Calculated properties

At the DFT (r2SCAN) level, Hg3Cd4MgS8 (P3m1) shows a lattice constant a of 4.158 Å, a lattice constant c of 27.03 Å, a density of 5.465 g/cm³ and a mean distance to the nearest neighbour of 2.533 Å.